Simulation summary

Q: What does r2SCAN meta-GGA give for an interstitial O2 molecule in amorphous Ga-Zn oxide (Ga:Zn = 1:5) (charge 0, as a triplet O2 molecule, with O bonded to no metal, and O bonded to Zn at 2.46 Å) (remark: a learned potential made the glass)?
A: The interatomic distance in the O–O bond is 1.213 angstrom, the highest harmonic vibrational frequency of the defect atoms (host fixed) is 1506 cm⁻¹ and the mean atoms-in-molecules (AIM) charge of that oxygen is -0.07 e.

Q: What does r2SCAN meta-GGA give for O interstitial in an amorphous In-Zn mixed oxide (In:Zn = 1:2 by moles of metal) (charge 0, as a peroxide ion, with O bonded to Zn at 1.95 Å, Zn at 2.30 Å, In at 2.31 Å, and O bonded to Zn at 1.93 Å, Zn at 2.11 Å, Zn at 2.41 Å) (remark: a learned potential made the glass)?
A: The interatomic distance in the O–O bond is 1.507 angstrom, the highest harmonic vibrational frequency of the defect atoms (host fixed) is 819 cm⁻¹ and the mean atoms-in-molecules (AIM) charge of that oxygen is -0.70 e.

Task: estimate the r2SCAN meta-GGA result for interstitial O in amorphous In-Ga-Zn-O with an In:Ga:Zn atomic ratio of 1:2:1 (charge 0, as a peroxide ion, with O bonded to In at 2.11 Å, Zn at 2.11 Å, and O bonded to Ga at 1.85 Å, In at 2.32 Å) (remark: a learned potential made the glass).
Answer: interatomic distance in the O–O bond 1.462 angstrom, highest harmonic vibrational frequency of the defect atoms (host fixed) 922 cm⁻¹ and mean atoms-in-molecules (AIM) charge of that oxygen -0.70 e

Task: estimate the r2SCAN meta-GGA result for an interstitial O2 molecule in amorphous InGaZnO4 of low density (5.24 g/cm³) (charge -1, as a superoxide ion, with O bonded to In at 2.33 Å, In at 2.44 Å, and O bonded to Zn at 2.06 Å) (remark: a learned potential made the glass).
Answer: interatomic distance in the O–O bond 1.329 angstrom, highest harmonic vibrational frequency of the defect atoms (host fixed) 1168 cm⁻¹ and mean atoms-in-molecules (AIM) charge of that oxygen -0.40 e

Q: What does r2SCAN meta-GGA give for an interstitial O2 molecule in amorphous Ga-Zn oxide (Ga:Zn = 2:1) (charge -1, as a superoxide ion, with O bonded to Ga at 2.07 Å, and O bonded to Ga at 2.08 Å) (remark: a learned potential made the glass)?
A: The interatomic distance in the O–O bond is 1.319 angstrom, the highest harmonic vibrational frequency of the defect atoms (host fixed) is 1198 cm⁻¹ and the mean atoms-in-molecules (AIM) charge of that oxygen is -0.37 e.

Q: What does r2SCAN meta-GGA give for self-trapped holes (a peroxide at charge +2) in amorphous In-Zn oxide (In:Zn = 2:1) (charge +2, as a peroxide ion, with O bonded to Zn at 1.99 Å, Zn at 2.07 Å, and O bonded to In at 2.12 Å, In at 2.21 Å) (remark: a learned potential made the glass; the holes would rather be in the valence band)?
A: The interatomic distance in the O–O bond is 1.490 angstrom, the highest harmonic vibrational frequency of the defect atoms (host fixed) is 846 cm⁻¹ and the mean atoms-in-molecules (AIM) charge of that oxygen is -0.70 e.

Q: What does r2SCAN meta-GGA give for an interstitial O2 molecule in amorphous In-Ga-Zn oxide (In:Ga:Zn = 1:3:2) (charge 0, as a triplet O2 molecule, with O bonded to no metal, and O bonded to no metal) (remark: a learned potential made the glass)?
A: The interatomic distance in the O–O bond is 1.213 angstrom, the highest harmonic vibrational frequency of the defect atoms (host fixed) is 1500 cm⁻¹ and the mean atoms-in-molecules (AIM) charge of that oxygen is -0.09 e.

Task: estimate the r2SCAN meta-GGA result for an interstitial O2 molecule in amorphous In-Zn oxide (In:Zn = 5:1) (charge -1, as a superoxide ion, with O bonded to In at 2.52 Å, and O bonded to In at 2.33 Å, In at 2.34 Å, In at 2.51 Å) (remark: a learned potential made the glass).
Answer: interatomic distance in the O–O bond 1.340 angstrom, highest harmonic vibrational frequency of the defect atoms (host fixed) 1076 cm⁻¹ and mean atoms-in-molecules (AIM) charge of that oxygen -0.44 e

Q: What does r2SCAN meta-GGA give for interstitial O in amorphous In-Ga-Zn-O with an In:Ga:Zn atomic ratio of 1:1:4 (charge 0, as a peroxide ion, with O bonded to Zn at 2.03 Å, Zn at 2.10 Å, Zn at 2.11 Å, and O bonded to Zn at 1.96 Å, In at 2.26 Å) (remark: a learned potential made the glass)?
A: The interatomic distance in the O–O bond is 1.478 angstrom, the highest harmonic vibrational frequency of the defect atoms (host fixed) is 877 cm⁻¹ and the mean atoms-in-molecules (AIM) charge of that oxygen is -0.70 e.

Q: What does r2SCAN meta-GGA give for interstitial O in amorphous In-Ga-Zn oxide (In:Ga:Zn = 2:1:1) (charge 0, as a peroxide ion, with O bonded to Ga at 1.87 Å, In at 2.22 Å, and O bonded to Zn at 2.12 Å, In at 2.13 Å, In at 2.50 Å) (remark: a learned potential made the glass)?
A: The interatomic distance in the O–O bond is 1.518 angstrom, the highest harmonic vibrational frequency of the defect atoms (host fixed) is 805 cm⁻¹ and the mean atoms-in-molecules (AIM) charge of that oxygen is -0.72 e.

Q: What does r2SCAN meta-GGA give for O interstitial in an amorphous In-Zn mixed oxide (In:Zn = 1:3 by moles of metal) (charge 0, as a peroxide ion, with O bonded to Zn at 2.07 Å, In at 2.28 Å, In at 2.41 Å, and O bonded to Zn at 2.05 Å, Zn at 2.10 Å, In at 2.22 Å) (remark: a learned potential made the glass)?
A: The interatomic distance in the O–O bond is 1.510 angstrom, the highest harmonic vibrational frequency of the defect atoms (host fixed) is 827 cm⁻¹ and the mean atoms-in-molecules (AIM) charge of that oxygen is -0.71 e.

Q: What does r2SCAN meta-GGA give for a molecule of O2 occupying an interstice in an amorphous oxide of In and Ga in the atomic ratio 3:1 (charge -2, as a peroxide ion, with O bonded to In at 2.18 Å, In at 2.26 Å, and O bonded to Ga at 2.05 Å, In at 2.15 Å) (remark: a learned potential made the glass)?
A: The interatomic distance in the O–O bond is 1.462 angstrom, the highest harmonic vibrational frequency of the defect atoms (host fixed) is 904 cm⁻¹ and the mean atoms-in-molecules (AIM) charge of that oxygen is -0.72 e.

Task: estimate the r2SCAN meta-GGA result for molecular O2 at an interstitial site in a-In2O3 (charge -1, as a superoxide ion, with O bonded to In at 2.30 Å, In at 2.43 Å, and O bonded to In at 2.40 Å) (remark: a learned potential made the glass).
Answer: interatomic distance in the O–O bond 1.350 angstrom, highest harmonic vibrational frequency of the defect atoms (host fixed) 1052 cm⁻¹ and mean atoms-in-molecules (AIM) charge of that oxygen -0.43 e

Q: What does r2SCAN meta-GGA give for molecular O2 trapped interstitially in an amorphous In/Ga/Zn oxide, In:Ga:Zn = 5:1:6 (charge 0, as a triplet O2 molecule, with O bonded to In at 2.64 Å, and O bonded to Zn at 2.29 Å, Zn at 2.38 Å) (remark: a learned potential made the glass)?
A: The interatomic distance in the O–O bond is 1.221 angstrom, the highest harmonic vibrational frequency of the defect atoms (host fixed) is 1438 cm⁻¹ and the mean atoms-in-molecules (AIM) charge of that oxygen is -0.12 e.

Task: estimate the r2SCAN meta-GGA result for molecular O2 trapped interstitially in an amorphous In/Ga/Zn oxide, In:Ga:Zn = 2:1:2 (charge -2, as a peroxide ion, with O bonded to Zn at 1.98 Å, In at 2.34 Å, and O bonded to Ga at 1.90 Å, In at 2.31 Å) (remark: a learned potential made the glass).
Answer: interatomic distance in the O–O bond 1.498 angstrom, highest harmonic vibrational frequency of the defect atoms (host fixed) 840 cm⁻¹ and mean atoms-in-molecules (AIM) charge of that oxygen -0.73 e

Q: What does r2SCAN meta-GGA give for a molecule of O2 occupying an interstice in an amorphous oxide of In and Ga in the atomic ratio 1:2 (in charge state 0, as molecular O2 with triplet spin and no metal–oxygen bonds) (remark: a learned potential made the glass)?
A: The interatomic distance in the O–O bond is 1.220 angstrom, the highest harmonic vibrational frequency of the defect atoms (host fixed) is 1448 cm⁻¹ and the mean atoms-in-molecules (AIM) charge of that oxygen is -0.10 e.

Task: estimate the r2SCAN meta-GGA result for an interstitial O2 molecule in amorphous In-Ga-Zn oxide (In:Ga:Zn = 1:4:1) (charge -2, as a peroxide ion, with O bonded to Ga at 1.90 Å, In at 2.27 Å, Zn at 2.39 Å, and O bonded to Ga at 2.00 Å, In at 2.11 Å, Zn at 2.49 Å) (remark: a learned potential made the glass).
Answer: interatomic distance in the O–O bond 1.453 angstrom, highest harmonic vibrational frequency of the defect atoms (host fixed) 923 cm⁻¹ and mean atoms-in-molecules (AIM) charge of that oxygen -0.72 e

Task: estimate the r2SCAN meta-GGA result for a molecule of O2 occupying an interstice in an amorphous oxide of Ga and Zn in the atomic ratio 1:1 (in charge state 0, as molecular O2 with triplet spin and no metal–oxygen bonds) (remark: a learned potential made the glass).
Answer: interatomic distance in the O–O bond 1.207 angstrom, highest harmonic vibrational frequency of the defect atoms (host fixed) 1578 cm⁻¹ and mean atoms-in-molecules (AIM) charge of that oxygen -0.05 e

Task: estimate the r2SCAN meta-GGA result for molecular O2 trapped interstitially in an amorphous In/Ga/Zn oxide, In:Ga:Zn = 3:1:1 (charge -2, as a peroxide ion, with O bonded to Ga at 1.92 Å, In at 2.54 Å, and O bonded to In at 2.15 Å, In at 2.30 Å) (remark: a learned potential made the glass).
Answer: interatomic distance in the O–O bond 1.480 angstrom, highest harmonic vibrational frequency of the defect atoms (host fixed) 854 cm⁻¹ and mean atoms-in-molecules (AIM) charge of that oxygen -0.71 e